Computed values

Q: What does HSE06 (partly with r2SCAN force constants) + T-matrix and Boltzmann transport give for Gd on the Mg site in magnesium oxide (MgO) ([defect] = 1×10²⁰ cm⁻³, q = +1, ignoring scattering from mobile carriers) (remark: the same calculation in r2SCAN missed its lab check on dopants that give free carriers; the defect's scattering is probably a little low)?
A: The defect contribution to the mean phonon scattering rate at 2 THz is 3.9 ns⁻¹, the defect contribution to the mean phonon scattering rate at 3 THz is 52 ns⁻¹, the defect contribution to the mean phonon scattering rate at 4 THz is 450 ns⁻¹, the defect contribution to the mean phonon scattering rate at 6 THz is 93 ns⁻¹, the defect contribution to the mean phonon scattering rate at 8 THz is 110 ns⁻¹ and the defect contribution to the mean phonon scattering rate at 12 THz is 200 ns⁻¹.

Q: What does r2SCAN molecular dynamics give for one impact of a neutral 15 eV Ar atom on surface-fluorinated monoclinic HfO2(-111) (F areal density 18.3 nm⁻²) (normal impact, in-plane distance from the aim point 1.14 Å for F (height 1.0 Å) and 1.30 Å for Hf (depth 0.5 Å), sample at 0 K, depths referenced to the topmost host atom, negative outward) (remark: the total energy wasn't well conserved; one trajectory, not a mean)?
A: The projectile kinetic energy Ek at time 82.1 fs is 1.16 eV, the projectile kinetic energy Ek at time 127.1 fs is 2.24 eV, the projectile kinetic energy Ek at time 145.1 fs is 2.41 eV, the projectile kinetic energy Ek at time 163.1 fs is 2.48 eV and the projectile kinetic energy Ek at time 199.1 fs is 2.50 eV.

Task: estimate the B2GP-PLYP-D3(BJ)//ωB97X-D3(BJ) result for the SnBr2I + Br channel of gas-phase SnBr3I dissociation (remark: not checked against measurements).
Answer: bond dissociation energy (BDE) at 0 K 2.89 eV

Task: estimate the LAK on r2SCAN geometries result for a Zn atom (neighbours O at 1.81, 1.89 and 1.91 Å; nearest metal In at 2.99 Å; 3.75 Å from the defect) at an O vacancy holding one H (charge 0; as H on metal; the missing O was bonded to 3 In and 1 Zn; nearest metals Zn at 1.9 Å, In at 2.2 Å, In at 2.8 Å, In at 3.4 Å and Zn at 3.8 Å) in amorphous oxide with a metal composition of In:Ga:Zn = 1:1:2 (remark: a learned potential made the glass; this form is never the stable one in HSE06).
Answer: s-projected atomic spin population (PAW sphere) -0.006 electrons, p-orbital spin population in the atom's PAW sphere 0.001 electrons and d component of the site-projected spin magnetisation (PAW sphere) 0.015 electrons